| crystal | symmetry | case | method | remark | γ_surf [J/m2] |
|---|---|---|---|---|---|
| AgNi2Mg3La3(21-30) surface | P-62m | spin-unpolarized | PBEsol | - | 0.9 |
| Cu11NiGe3Sb(001) surface | P21/m | spin-unpolarized | r2SCAN | - | 0.9 |
| Pd4ThCsSi2P2(001) surface | P4/mmm | - | r2SCAN | - | 0.3 |
| BaIr2Ga4Ge | I4/mcm | (001) surface | r2SCAN | perhaps lowered by a distortion | 0.7 |
| IrS(101) surface | P42/mmc | - | r2SCAN+rVV10 | - | 0.7 |
| GaBeCdCuTe4(110) surface | I-4 | - | r2SCAN | - | 0.3 |
| Cs3SbSe3 | P213 | (211) surface | r2SCAN+rVV10 | perhaps lowered by a distortion | 0.3 |
| Mg3BN3(21-30) surface | P63/mmc | - | r2SCAN+rVV10 | - | 1.4 |
| Fe14Ca4O25(10-14) surface | R32 | - | r2SCAN+U | - | 1.4 |
| Ba4SiTe2(103) surface | I-42d | - | r2SCAN | may be polar | 0.5 |
| Ta4Bi5AgO18(111) surface | Cm | - | r2SCAN | - | 0.9 |
| BiZn3Cs3P2(201) surface | Cmcm | - | r2SCAN | - | 0.3 |
| stannite CdAg2GeSe4(001) surface | - | - | r2SCAN | - | 0.2 |
| MgNi26Pd2In8Ga3N8 | Pm | (100) surface, no spin | r2SCAN | - | 1.2 |
| CoN2(101) surface | Pnnm | - | r2SCAN | - | 1.1 |
| Pd4Lu3(11-20) surface | R-3 | - | r2SCAN+rVV10 | - | 1.6 |
| Zr2Ge(312) surface | I4/mcm | - | r2SCAN | - | 2.0 |
| YPd | Pm-3m | (221) surface | r2SCAN | - | 1.2 |
| WCoSi | Ama2 | (131) surface, no spin | r2SCAN | - | 3.1 |
| SnHfLu2S6(311) surface | Fdd2 | - | r2SCAN+rVV10 | - | 0.7 |
| AlCuLi(01-12) surface | P3m1 | - | PBEsol | - | 1.2 |
| MoNb2CN2(111) surface | Amm2 | - | r2SCAN | - | 2.5 |
| Ta2C | P63mc | (20-21) surface | PBEsol | - | 3.3 |
| Rh3RuMg8Ca3(112) surface | I4/mmm | - | r2SCAN | - | 1.0 |
| Zn2SiO4-I(11-20) surface | - | - | r2SCAN | - | 1.1 |
| Ru2Mo2Ti2Sc(10-17) surface | R-3m | - | r2SCAN | - | 2.5 |
| Ni2V3Si(311) surface | Fd-3m | spin-unpolarized | PBEsol | - | 2.6 |
| Na2PtCuAl4Ge2 | P4mm | (102) surface | r2SCAN | - | 1.0 |
| TiW2MnFe5Al3 | I-4m2 | (001) surface, no spin | r2SCAN | may be polar | 3.4 |
| In2SbSeS(0001) surface | P-3m1 | - | r2SCAN+rVV10 | - | 0.1 |
| V2CuO6(010) surface | P-1 | - | r2SCAN | - | 0.5 |
| NiMoP6(121) surface | C2/m | - | r2SCAN | perhaps lowered by a distortion | 0.8 |